Computed values

With rVV10, we obtain for monoclinic ordered BeSiP0.5Sb1.5 (C2) (remark: doubtful: it includes the strain energy of another functional's geometry) a formation energy of 0.0 eV per atom.
With TM, we obtain for trigonal Co2GeZn2 (P-3m1) a formation energy of -0.1 eV per atom.
With GGA-PBEsol, we obtain for monoclinic AlAsB2GaN3 (Pm) a formation energy of -0.4 eV per atom.
Calculations on Cd2ZnSSe2 (Imm2) with r²SCAN yield a formation energy of -0.8 eV per atom.
With MACE-MPA-0 (machine-learned potential), we obtain for rhombohedral I6In2LuRb (R3) a formation energy of -1.2 eV per atom.
With optB86b-vdW, we obtain for cubic CoFe2 (Fd-3m) a formation energy of 0.2 eV per atom.
With r²SCAN, we obtain for orthorhombic ordered RhCd0.5Mg1.5 (Cmmm) a formation energy of -0.4 eV per atom.
Calculations on monoclinic B2F8Ta (C2/m) with r²SCAN (remark: doubtful: it includes the strain energy of another functional's geometry) yield a formation energy of -2.5 eV per atom.
With MACE-MPA-0 (machine-learned potential), we obtain for orthorhombic Au3Ta (Pmmn) a formation energy of 0.0 eV per atom.
Calculations on hexagonal LaZn6Zr (P-6m2) with OFR2 (remark: doubtful: it includes the strain energy of another functional's geometry) yield a formation energy of -0.2 eV per atom.
With PET-OMAD-S (machine-learned potential), we obtain for monoclinic InSe3Y (P2_1/m) a formation energy of -1.2 eV per atom.
With vdW-DF2, we obtain for tetragonal AlAuSe2 (P4_2/m) a formation energy of -0.6 eV per atom.
Calculations on CoPtB2 (Amm2) with GGA-PBEsol yield a formation energy of -0.2 eV per atom.
With GGA-PBEsol, we obtain for tetragonal N2OTi2 (I4/mmm) a formation energy of -2.1 eV per atom.
Calculations on tetragonal CuMg4Tl (I422) with DFT-LDA (remark: doubtful: it includes the strain energy of another functional's geometry) yield a formation energy of 0.0 eV per atom.
Calculations on HfMo5Ge2 (P-4m2) with GGA-PBEsol yield a formation energy of -0.3 eV per atom.